First-principles data

Calculations on InMe2(OiPr) adsorbed on bare Cu(111) (coverage 0.67 per nm², intact) with rev-vdW-DF2 (remark: at best metastable, as a reacted form is lower in r2SCAN+rVV10) yield a length of the shortest adsorbate-to-surface In-Cu bond of 2.69 Å.